| formula | system | method | remark | barrier height measured from the adsorbed state [eV] |
|---|---|---|---|---|
| amorphous HfO2 with 6.7 OH per nm² | reaction O-[C4H12NSi]* + Hf(OiPr)4 → O-Hf(OiPr)3* + [C4H12NSi]OiPr (Hf(OiPr)4 = tetraisopropoxohafnium) at a full inhibitor layer of bis(dimethylamino)dimethylsilane (bound by SiMe2(NMe2)2 + H* → SiC4H12N* + C2H7N; 1.7 per nm²), less one molecule per cell,, 1.19 nm² cell | r2SCAN+rVV10 | not checked against measurements; crowded by its periodic images; one patch of a glass that a learned potential made | 1.51 |